{"compound": "RuCuAl4", "space_group": "I422", "method": "vdW-DF-C09", "remark": "doubtful: it includes the strain energy of another functional's geometry", "E_f [eV/atom]": -0.27}
{"compound": "tantalum(V) oxide (Ta2O5)", "space_group": "Cmmm", "system": "(1 0 0) surface plane, film 3.9 angstroms in thickness", "method": "PBE", "surface energy [J/m^2]": 0.51}
{"compound": "molybdenite (molybdenum(IV) sulfide)", "space_group": "P63/mmc", "system": "neutral interstitial sulfur (S_i), 24-site supercell, μ_S at the S-rich limit", "method": "rev-vdW-DF2", "defect formation energy [eV]": 2.58}
{"compound": "trimagnesium diarsenide (Mg3As2)", "space_group": "Pn-3m", "method": "PET-OMat-S (machine-learned potential)", "E_f [eV/atom]": -0.45, "experiment": "Mg3As2 (phase not stated): formation enthalpy = -88.8 kcal/mol (298 K)"}
{"compound": "In2SeS", "space_group": "Cm", "system": "2D slab, 1-layer", "method": "PBE+D3(BJ)", "remark": "doubtful", "valence band maximum below the vacuum level [eV]": 6.13}
{"compound": "HfMoFe2Sb2", "space_group": "R3m", "method": "RPBE+U", "calculated min. direct gap [eV]": 0.559}
{"compound": "CoNi3Si8", "space_group": "Pmmm", "system": "neutral nickel monovacancy (V_Ni) (site 2 of 2), periodic cell with 24 atoms", "method": "AM05", "density of electronic states g(E) within roughly 0.4 eV on either side of the Fermi level [states/eV per atom]": 0.248}
{"compound": "TiAu2", "space_group": "I4/mmm", "system": "(0 0 1) surface plane, film 16.9 angstroms in thickness", "method": "MACE-MPA-0 (machine-learned potential)", "surface energy [J/m^2]": 1.24}
{"compound": "zinc silicon diarsenide (ZnSiAs2)", "space_group": "R3m", "system": "antimony replacing zinc (Sb_Zn), 1 out of 7", "method": "PET-MAD-S 1.6 (machine-learned potential)", "substitution energy [eV]": 2.62}
{"compound": "MgCuF3", "space_group": "Pm-3m", "method": "PBEsol", "a [angstrom]": 3.850, "mass per unit volume [g/cm³]": 4.216, "mean distance to the closest neighbouring atom [angstrom]": 2.084, "avg. distance from Cu to its 12 NNs [angstrom]": 2.722}
{"compound": "Ni2Cu3", "space_group": "Immm", "system": "(0 0 1) surface plane, film 18.6 angstroms in thickness", "method": "optB88-vdW", "work function Φ [eV]": 4.98}
{"compound": "IrRh2Al3", "space_group": "P-3m1", "method": "PBE", "density of electronic states g(E) within roughly 0.4 eV on either side of the Fermi level [states/eV per atom]": 0.302, "Hill shear modulus [GPa]": 98.76, "VRH-averaged elastic modulus E [GPa]": 255.8, "highest Γ-point phonon frequency of the simulation cell [1/cm]": 319.5, "free-carrier plasma energy averaged over all directions [eV]": 4.689, "bare in-plane plasma frequency ωp,ab [eV]": 4.715}
{"compound": "MnFe3", "space_group": "Cmmm", "method": "PBEsol", "E_f [eV/atom]": 0.04}
{"compound": "Ti3NbCN3", "space_group": "R3m", "system": "neutral antisite nitrogen on the carbon sublattice (N_C), periodic cell with 32 atoms", "method": "PBE", "density of electronic states g(E) within roughly 0.4 eV on either side of the Fermi level [states/eV per atom]": 0.397}
{"compound": "yttrium(III) fluoride (YF3)", "space_group": "Pm-3m", "method": "r²SCAN", "a [angstrom]": 4.350}
{"compound": "Bi2SbAs", "space_group": "Pm", "method": "PET-OMAD-S (machine-learned potential)", "atomic volume [A^3/atom]": 30.1}